Q: What does DFT-HSE06 give for a slab cut parallel to the (100) plane of La3PtTe2 (approximately 9 Å thick, indexed in the ordered unit cell, with S on the outermost Te sites)?
A: The work function is 2.73 eV.

Task: estimate the DFT-PBEsol result for a slab cut parallel to the (100) plane of SrCu2As2 (approximately 11 Å thick, indexed in the ordered unit cell, with Ni on the outermost Cu sites).
Answer: work function 4.00 eV

Task: estimate the HSEsol result for the (110) surface of tetragonal RuPdGa2 (space group No. 123) (t_film = 8.6 Å) (remark: doubtful).
Answer: work function 4.89 eV

Q: What does DFT-r2SCAN give for the (11-20) surface of rhombohedral PdNi3 (space group No. 166) (t_film = 7.7 Å)?
A: The work function is 4.41 eV.

Task: estimate the SOGGA result for a slab cut parallel to the (001) plane of TiPdP (approximately 11 Å thick, indexed in the ordered unit cell, with Zr on the outermost Ti sites).
Answer: work function 3.47 eV

Q: What does HSE12s give for a slab cut parallel to the (100) plane of Ti2In5 (thickness ≈ 10 Å) (remark: doubtful: the cells may be in different spin or electronic states, so their differences needn't come from the stated change)?
A: The work function is 3.93 eV.

Q: What does DFT-r2SCAN give for the (001) surface of monoclinic Ti4W (space group No. 11) (t_film = 13.8 Å)?
A: The work function is 3.30 eV.

Task: estimate the DFT-r2SCAN result for the (10-11) surface of hexagonal MoNi2 (space group No. 191) (t_film = 10.2 Å).
Answer: work function 4.80 eV

Q: What does DFT-HSE06 give for a slab cut parallel to the (110) plane of Y2NiIn (around 7 Å in thickness, indices relative to the ordered structure's axes)?
A: The work function is 3.40 eV.

Q: What does mBEEF give for the (0001) surface of rhombohedral Y2Pd6B (space group No. 166) (t_film = 9.3 Å)?
A: The work function is 4.39 eV.

Q: What does HSEsol give for the (10-10) surface of rhombohedral V3Cr3Ge2 (space group No. 155) (t_film = 3.8 Å)?
A: The work function is 4.34 eV.

Q: What does DFT-HSE06 give for a slab cut parallel to the (101) plane of CaGe3 (thickness ≈ 13 Å) (remark: doubtful: this k-mesh is coarse for a metal)?
A: The work function is 4.10 eV.

Task: estimate the DFT-HSE06 result for the (010) surface of orthorhombic Sc3GeTe2 (space group No. 70) (t_film = 8.5 Å).
Answer: work function 3.45 eV

Q: What does DFT-PBEsol give for the (001) surface of tetragonal PdAg2 (space group No. 139) (t_film = 5.9 Å) (remark: doubtful)?
A: The work function is 4.44 eV.

Task: estimate the rev-vdW-DF2 result for a (11-20) film of Sc2SiS (about 7 Å thick ({110} on the underlying cubic axes)).
Answer: work function 4.08 eV

Q: What does DFT-HSE06 give for a (001) film of Fe5Ni6Ge (about 10 Å thick (on the ordered crystal's own axes), with Mn for the outermost Fe)?
A: The work function is 4.25 eV.